At the MS0 level, Ba2SrV2O8 (barium strontium vanadium oxide) in R-3m shows an electron band mass of 2.00 m_e.
At the DFT (LDA) level, BaSrMn2F12 (barium strontium manganese fluoride) in R-3m shows an electron band mass of 4.26 m_e.
At the DFT-r2SCAN level, Ba2HgO2Br2 in C2/m shows an electron band mass of 0.54 m_e.
According to DFT-PBEsol, CsPdO6I in P312 has an electron band mass of 1.77 m_e.